{"formula": "a-In–Ga–Zn–O with cation ratio In:Ga:Zn = 1:4:1", "case": "Ga atom (bonded to 4 O; 3.18 Å from the defect) at an O vacancy (charge 0; the missing O was bonded to 1 In and 2 Ga; nearest metals In at 1.2 Å, Ga at 1.6 Å, Ga at 3.2 Å, Ga at 3.3 Å and Ga at 3.4 Å)", "xc": "r2SCAN meta-GGA", "remark": "not checked against measurements; a learned potential made the glass; includes a lasting rearrangement of the glass; with the core hole its sign may differ", "Ga 1s BE shift (initial state only) vs. mean Ga BE of the defect-free film [eV]": 0.19, "defect-induced initial-state shift in the Ga 1s binding energy of the same atom [eV]": 0.03}
{"formula": "F-43m GaP with [Se_P] = 1.5×10²¹ cm⁻³ (6.25% of P sites)", "case": "neutral dopants in a periodic supercell, undoped r2SCAN lattice parameters, without SOC", "xc": "r2SCAN meta-GGA", "remark": "not checked against measurements", "free electrons per dopant": 1}
{"formula": "anatase TiO2", "sg": "I41/amd", "case": "N on O's site next to Y on Ti's site, charge -1, spin 1/2, about C2v symmetry, nucleus: O with 2 Ti at 1.85 to 1.93 Å and 1 Y at 2.14 Å, 2.73 Å from the atom with the most spin, mean of 2 alike", "xc": "HSE06 hybrid DFT", "remark": "this charge is never the stable one", "¹⁷O hyperfine coupling (Axx + Ayy + Azz)/3 [MHz]": -0.36, "¹⁷O dipolar hyperfine coupling T (A∥ = a_iso + 2T) [MHz]": 0.61, "¹⁷O quadrupole coupling constant [MHz]": -0.72, "asymmetry parameter of the electric-field-gradient (EFG) tensor": 0.89, "integrated spin magnetization in the atom's Voronoi volume [electrons]": 0.004, "p-orbital spin population in the atom's PAW sphere [electrons]": 0.004}
{"formula": "amorphous In-Ga-Zn oxide (In:Ga:Zn = 2:1:2)", "case": "O atom (bonded to 2 In, 1 Ga and 1 Zn; 2.34 Å from the defect) at interstitial H (charge +1; as a hydroxyl; nearest metals Zn at 2.3 Å, Ga at 2.5 Å, Zn at 2.5 Å, In at 2.7 Å and Ga at 2.9 Å)", "xc": "r2SCAN meta-GGA", "remark": "not checked against measurements; a learned potential made the glass; without the cell's charged background, about 0.2 eV higher per unit of positive charge; with the core hole its sign may differ", "O 1s BE shift (initial state only) vs. mean O BE of the defect-free film [eV]": -0.69, "defect-induced initial-state shift in the O 1s binding energy of the same atom [eV]": -0.06}
{"formula": "a shorted capacitor of wurtzite Ga0.67Sc0.33N (0001) between Ni-ended NiAl(001) electrodes", "case": "8 cation planes thick, ordered alloy with zigzag chains of the rarer cation, CsCl-type NiAl strained to fit the film, abrupt single-domain model, at the interface that the polarization points toward", "xc": "r2SCAN+rVV10", "remark": "not checked against measurements", "vertical distance between the outermost film cations and the electrode's surface plane [Å]": 1.93, "buckling Δz of the first electrode plane [Å]": 0.31, "net Bader charge on the half of the electrode adjacent to the interface [e/nm²]": -2.16, "average net charge on the film's outermost nitrogen atoms from Bader analysis [e]": -1.64, "signed distance from the film's outermost cation plane to its outermost nitrogen atom (outward positive) [Å]": -0.39}
{"formula": "interstitial H in amorphous In-W oxide (In:W = 5:1)", "case": "165-atom sample no. 1, Fermi level at the conduction band minimum, against ½H2", "xc": "HISS", "remark": "a learned potential made the glass; not checked against measurements; includes a lasting rearrangement of the glass", "formation energy of a hydroxyl with two nearby trapped electrons at the most stable site in charge state -1 [eV]": -0.77}
{"formula": "hydroxylated α-Al2O3(0001) surface with 15.3 bridging OH groups per nm²", "case": "C atom (in a molecule with no bond to the surface; bonded to 2 H, O and C; one of 4 alike) of intact adsorbed Si(OEt)4, coverage = 0.73/nm2", "xc": "HSE06 ΔSCF on r2SCAN+rVV10 geometries", "remark": "its lab check passed, but had no case like this", "C 1s BE (vs. E_vac of the adsorbate-free surface, one-point calibration to experiment) [eV]": 291.20}
{"formula": "β-Ga2O3", "sg": "C2/m", "case": "Be on Ga's site next to interstitial Li, charge 0, on the Ga site with 4 O at 1.84 to 1.87 Å, atom: O with 1 Be at 1.59 Å, 1 Li at 1.79 Å and 2 Ga at 1.97 Å, 1.6 Å from the defect", "xc": "HSE06 ΔSCF on r2SCAN geometries", "remark": "such values missed their lab check", "oxygen 1s core-electron binding energy minus its value at the same site in the defect-free lattice [eV]": 0.19, "ΔEB(O 1s) relative to the perfect-crystal O site average [eV]": -0.04}
{"formula": "cubic boron nitride", "sg": "F-43m", "case": "Cr on the B site, charge 0, spin 3/2, about C2v symmetry, nucleus: B with 4 N at 1.53 to 1.58 Å, 2.6 Å from the atom with the most spin, mean of 2 alike", "xc": "HSE06 hybrid DFT", "¹¹B nuclear quadrupole coupling eQV_zz/h [MHz]": 0.27, "asymmetry parameter of the electric-field-gradient (EFG) tensor": 0.46, "integrated spin magnetization in the atom's Voronoi volume [electrons]": 0.012, "PAW-sphere s spin population of the atom [electrons]": 0.003, "p-orbital spin population in the atom's PAW sphere [electrons]": 0.007}
{"formula": "single Sn atom adsorbed on Cu(100)", "xc": "transition-state theory on PBEsol with r2SCAN+rVV10's prefactor", "remark": "the same calculation in r2SCAN+rVV10 missed its lab check on barriers; the prefactor is assumed, and may be tenfold off", "site-exchange rate per path with a top-layer atom, 25 °C [s⁻¹]": 0.0075, "site-exchange rate per path with a top-layer atom, 100 °C [s⁻¹]": 6.2, "site-exchange rate per path with a top-layer atom, 250 °C [s⁻¹]": 13000, "site-exchange rate per path with a top-layer atom, 400 °C [s⁻¹]": 900000}
{"formula": "2H-aluminum nitride", "case": "Ge on the Al site adjacent to a N vacancy, total magnetic moment 0 μB for q = +2 and 1 μB for q = +1", "xc": "HSE06 hybrid DFT", "(+2/+1) CTL above the VBM [eV]": 3.01, "(+2/+1) CTL below the CBM [eV]": 2.58}
{"formula": "non-crystalline In-Zn oxide of metal composition In:Zn = 1:2", "case": "In atom (bonded to 6 O; 3.64 Å from the defect) at interstitial H (charge +1; as a hydroxyl; nearest metals Zn at 2.4 Å, Zn at 2.5 Å, Zn at 2.6 Å, Zn at 2.7 Å and In at 2.7 Å)", "xc": "r2SCAN meta-GGA", "remark": "such values missed their lab check, which had only other elements; a learned potential made the glass", "¹¹⁵In quadrupolar coupling constant C_Q [MHz]": 96, "EFG tensor asymmetry": 0.54}